Computed values

formula; case; method; remark; conversion-step reaction energy (negative = exothermic) [eV]
(110) face of rutile SnO₂ without adsorbates; reaction Sn* + 2 B(CH3)3(g) → [2 B in Sn's place, with 2 CH3 adsorbed]* + Sn(CH3)4(g) at a top Sn atom (originally bonded to 5 O), 1.29 nm² cell; RPBE//r²SCAN+rVV10; "not checked against measurements; a state may be metastable; sensitive to the slab's thickness"; -2.40
pristine CoO(100) surface; reaction Co* + HfCl4(g) → [1 Hf in Co's place, with 2 Cl adsorbed]* + CoCl2(g) at a top Co atom (originally bonded to 5 O), 1.42 nm² cell; HSE06-D3(BJ)//r²SCAN+rVV10; not checked against measurements; -1.94
clean h-La₂O₃(0001); reaction La* + WCl6(g) → [1 W in La's place, with 3 Cl adsorbed]* + LaCl3(g) at a top La atom (originally bonded to 6 O), 1.20 nm² cell; ωB97M-V//r²SCAN+rVV10; not checked against measurements; -6.48
adsorbate-free anatase TiO₂(101); reaction Ti* + 2 In(CH3)3(g) → [2 In in Ti's place, with 2 CH3 adsorbed]* + Ti(CH3)4(g) at a top Ti atom (originally bonded to 5 O), 1.55 nm² cell; ωB97M-V//r²SCAN+rVV10; "not checked against measurements; a state may be metastable"; 1.76